First-principles data

Q: What does PBEsol give for the (100) surface of GaAl3 (P21/m) (19.9 Å film)?
A: The vacuum work function is 4.1 eV.